Simulation summary

At the r²SCAN level, Cl-doped Σ5 (310)[001] symmetric tilt grain boundary in fcc Rh (solute coverage of 1.09 nm⁻²) (remark: this method missed its lab check) shows a segregation energy at the most stable site, relative to the most stable site in bulk Rh (negative = bound) of -1.62 eV.